an antiparallel bilayer of MoSe2 on WSe2 in AbA CbC stacking, sites lettered from the bottom, anions in capitals, strained to a common lattice, doped by two symmetric gates, carriers at 300 K, atoms held fixed | r2SCAN+rVV10 (remark: not checked against measurements) | share of the carriers on layer 1 from the bottom with 3×10¹³ holes per cm² 0.61 | share of the carriers on layer 2 from the bottom with 3×10¹³ holes per cm² 0.39 | share of the carriers on layer 1 from the bottom with 1×10¹³ holes per cm² 0.64 | share of the carriers on layer 2 from the bottom with 1×10¹³ holes per cm² 0.36 | share of the carriers on layer 1 from the bottom with 0.3×10¹³ holes per cm² 0.66 | share of the carriers on layer 2 from the bottom with 0.3×10¹³ holes per cm² 0.34
4L WS2 (AbA/BcB/AbA/BcB), bottom-up stacking notation, uppercase anions, clamped-ion calculation with symmetric dual-gate doping and 300 K carriers | rev-vdW-DF2 (remark: not checked against measurements) | share of the carriers on layer 1 from the bottom with 3×10¹³ holes per cm² 0.16 | share of the carriers on layer 2 from the bottom with 3×10¹³ holes per cm² 0.35 | share of the carriers on layer 3 from the bottom with 3×10¹³ holes per cm² 0.31 | share of the carriers on layer 4 from the bottom with 3×10¹³ holes per cm² 0.18 | share of the carriers on layer 1 from the bottom with 1×10¹³ holes per cm² 0.12 | share of the carriers on layer 2 from the bottom with 1×10¹³ holes per cm² 0.41